Q: What does ωB97X-D3(BJ) give for the product-side complex in the gas-phase protolytic ligand exchange WH(O)₂Cl + H₂ → WH₂(O)₂ + HCl (singlet)?
A: The entropy at 298 K and 1 bar relative to the separated reactants is -104.6 J/(mol K) and the total Hirshfeld charge on the first reactant's atoms is -0.06 e.

Task: estimate the TASK on r2SCAN geometries result for β-Ga₂O₃ (space group C2/m) doped with 6.3×10²⁰ cm⁻³ B substituting for 1.67% of the Ga (periodic array of neutral dopants, site beside 4 O, at the undoped r2SCAN lattice, site symmetry m, no spin-orbit coupling) (remark: not checked against measurements; another form is close in energy, and other methods may prefer it).
Answer: shift on doping of the lowest level into which the valence band edge splits -0.093 eV, spectral weight of the lowest level into which the valence band edge splits 15 %, shift on doping of the second-lowest level into which the valence band edge splits 0.018 eV and spectral weight of the second-lowest level into which the valence band edge splits 76 %

Task: estimate the rev-vdW-DF2 result for solid Sr(C13H25N2)2 (C13H25N2 has SMILES CC(=CC(C)=NC(C)(C)C)[N-]C(C)(C)C) (molecular crystal, space group P21/c, 4 formula units per primitive cell).
Answer: mean Sr-N bond length 2.497 Å, mean Sr-C bond length 2.993 Å, shortest intermolecular H-H contact 2.01 Å, shortest intermolecular C-H contact 2.81 Å and shortest intermolecular C-C contact 3.74 Å

Q: What does PBEsol on HSE06 geometries give for P at the Si position next to a missing Si atom in tetragonal HfSiO₄ [I4₁/amd] (charge 0, spin 1/2, about C1 symmetry, nucleus: O with 1 Si at 1.63 Å and 2 Hf at 2.13 to 2.23 Å, 2.66 Å from the atom with the most spin) (remark: the sign means little, as η is near 1)?
A: The quadrupole coupling eQVzz/h of ¹⁷O is -2.30 MHz.

Task: estimate the r2SCAN+rVV10 result for 16-formula-unit wurtzite MgO supercell with 8 Zn_Mg (one quasi-random cell, stress-free) (remark: not checked against measurements; the wurtzite cell's phonons weren't tested).
Answer: energy relative to the rock-salt phase 58.4 meV per formula unit

Task: estimate the HISS result for the chlorine-on-oxygen substitutional defect in amorphous indium-gallium-zinc oxide (In:Ga:Zn molar ratio of 2:1:2) (at an O site originally bonded to Zn at 1.88 Å, Ga at 2.07 Å, In at 2.16 Å, In at 2.34 Å) (remark: a learned potential made the glass; not checked against measurements; one site in one model; includes a lasting rearrangement of the glass).
Answer: reaction energy of filling the O vacancy (negative if favourable) (from ½Cl2, charge 0 when empty and +1 when filled, Fermi level at the conduction band minimum) -1.99 eV and reaction energy of filling the O vacancy (negative if favourable) (from ½Cl2, charge +2 when empty and +1 when filled, Fermi level at the conduction band minimum) -1.66 eV

Task: estimate the r²SCAN result for Ti diffusion along the coincidence interface of Cu(111) with bcc Ta(110) (matched at 14:10 surface cells, rotated by 10.2°, Ta strained by 3.1% and -2.7%) (remark: this method missed its lab check; an idealized interface).
Answer: migration barrier of the pair of substitutional Ti and a vacancy on Cu sites (along [-101]) 1.15 eV and migration barrier of the pair of substitutional Ti and a vacancy on Cu sites (along [1-21]) 1.15 eV

Task: estimate the r²SCAN result for a Ga atom (bonded to 4 O; 3.74 Å from the defect) at interstitial H (charge +1; as a hydroxyl; nearest metals Zn at 2.4 Å, Zn at 2.5 Å, Ga at 2.6 Å, Zn at 2.7 Å and Ga at 3.0 Å) in gallium zinc oxide (amorphous, 2 Ga per 1 Zn) (remark: not checked against measurements; a learned potential made the glass; includes a lasting rearrangement of the glass; without the cell's charged background, about 0.2 eV higher per unit of positive charge; with the core hole its sign may differ).
Answer: initial-state Ga 1s binding-energy shift (relative to its element's mean in the defect-free film) -0.10 eV and initial-state Ga 1s binding-energy shift (relative to the same atom without the defect) -0.04 eV